We ran full matrix elements in PBEsol, on HSE06's bands on MgBeSe$_2$ (Pna2$_1$) (carriers: electrons) and found that its electron mobility from full matrix elements is 410 cm²/(V s).